At the PET-OMat-S (machine-learned potential) level, Ag1 Cu2 Pt2 [I4mm] shows a B0 of 160 GPa.

According to HSE06, NiWSe4 [P2/c] (+0.75% uniaxial strain along [100]) has a calculated band gap of 0.00 eV.

At the r2SCAN level, Ag1 Sb1 Se2 [R3̄m] shows a ρ of 6.746 g cm⁻³, an average nearest-neighbor distance of 2.869 angstrom, a length of lattice vector a of 4.099 angstrom, a unit-cell parameter c of 19.67 angstrom and an average of the 6 shortest interatomic distances from the Sb site of 2.898 angstrom. In experiments on it, the density is 6.6 g/cm³ (rhombohedral).

At the WC level, BaLiSeF [P4/nmm] shows an elastic stiffness c33 of 53.91 GPa, an elastic stiffness c44 of 32.84 GPa, a νH of 0.253, a polycrystalline longitudinal sound velocity of 4.080 km/s, a speed of sound (shear waves, polycrystal) of 2.346 km/s and a Debye temperature from elastic constants of 280.6 K.

According to PET-OMat-S (machine-learned potential), Cd2 S2 Se1 Te1 Zn2 [Amm2] (remark: without LO-TO splitting) has an ω_max(Γ) of 253 cm-1.

At the r2SCAN level, Br6 Rb1 V1 [F4̄3m] (+3% uniaxial deformation along [001]) shows a calculated minimum direct energy gap of 0.406 eV.

According to SevenNet-0 (machine-learned potential), C3 Ge6 Si5 [Cm] (-2% uniaxial deformation along [001]) (remark: doubtful: it relaxed to a cell whose proportions differ from the given one's by over 8%) has a mean atomic volume of 16.6 Å^3/atom.

At the MS-PBEl level, Sn3 Te5 Zn2 [R3̄m] (at 2 gigapascals) shows an average DOS within approximately ±0.2 eV of the Fermi level of 0.194 states/eV per atom.

At the LDA level, Co1 Pt1 [P3̄m1] (+1% (0001) biaxial strain, out-of-plane dimension fixed) (remark: doubtful) shows a magnetocrystalline anisotropy energy (positive for an easy axis) of 0.019 meV per atom and a magnetocrystalline anisotropy energy per unit volume (positive values favor an easy axis) of 0.232 MJ/m³. In the lab, unstrained Co1 Pt1 (L1_0) shows a magnetic anisotropy constant of 4.9 MJ/m³ (uniaxial Ku).

According to PBEsol, Li4 O5 U1 [I4/m] (+2.25% (001) biaxial strain, out-of-plane dimension fixed) has an εs of 18.8.

At the MACE-MPA-0 (machine-learned potential) level, Fe2 Pu1 Si2 [I4/mmm] (remark: not the ground state) shows a mean atomic volume of 15.3 Å^3/atom.

According to HSE06+BSE, C₂H₅N₃O₃ [Cc] (at 2 gigapascals) has a ground-state direct-exciton binding energy of 2.225 eV and an EX (lowest bright state) of 3.717 eV.

According to r2SCAN+D3(BJ)-ATM, Ge1 Mg1 O3 [Pbca] (-2.25% (001) biaxial strain, out-of-plane dimension fixed) has a CBM effective mass of 0.40 m_0.

According to PBEsol, Li2 Mg1 Si1 Te4 [I4̄2m] has an E_f of -0.57 eV atom⁻¹.

At the HSE06 level, Be1 Ge2 Hg1 P4 [Ama2] shows an E_f of -0.11 eV atom⁻¹.

At the MS-PBEl level, NbMo2S4 [C2/m] shows an average DOS within approximately ±0.2 eV of the Fermi level of 0.348 states/eV per atom.